First-principles data

compound & system & functional & S Bader charge q (ground state) [e] & S Bader charge variation ΔQ with respect to the perfect lattice [e] \\
\hline
2H-moly disulfide & H-Nb pair (H_{i}–Nb_{Mo}), 2H polytype, at the measured lattice, charge 0, atom: S with 1 H at 1.36 Å, 2 Mo at 2.38 Å and 1 Nb at 2.42 Å, 1.4 Å from the defect & r²SCAN & -0.54 & 0.08 \\